Task: estimate the the Boltzmann equation for a metal (r²SCAN, scaled by Ziman's formula, with PBEsol's spin-orbit correction) result for Pt$_3$B$_2$ (No. 167) (spin-orbit: if heavy).
Answer: Ziman resistivity ρ$_e$-ph at T = 77 K (r²SCAN plus SOC correction, if any) 2.01 μΩ-cm